DFT results

crystal & system & theory & remark & reacting C-H distance at the transition state [Å] & reacting H-Ru distance at the transition state [Å] & reacting C-Ru distance at the transition state [Å] \\
\hline
pristine Ru(0001) & reaction Hf(NMe2)4 → C8H23HfN4* + H* (by C-H scission; Hf(NMe2)4 = tetrakis(dimethylamido)hafnium) at a full inhibitor layer of chlorotrimethylsilane (bound by SiMe3Cl → SiC3H8Cl* + ½ H2; 1.9 per nm²), slab cell with a surface area of 1.57 nm² & r2SCAN+rVV10 & an unconfirmed saddle; other bonds change too; the inhibitors move aside, over an unknown barrier & 1.50 & 1.69 & 2.29 \\